At the PET-MAD, harmonic (on a structure that the potential relaxed and DFT didn't) level, SrIr3GaSi (space group P-6m2) (element: Sr) shows a minimum optical mode frequency at Γ from a machine-learning force field (MLFF, imaginary modes negative) of 89 cm-1, a highest zone-centre mode wavenumber from an ML force field neglecting LO/TO splitting of 393 cm-1, a lowest phonon frequency at cell-doubling wavevectors from a machine-learning potential (negative if imaginary) of -45 cm-1, a most negative phonon frequency (MLIP, 0 if no imaginary modes) of -45 cm-1 and a MLIP maximum phonon frequency of 412 cm-1. According to r²SCAN+rVV10, NaBeP (space group P4/nmm) has a density of 2.24 g/cm3, an energy relative to competing phases of 20 meV/atom and a cohesive energy of 3.42 eV per atom.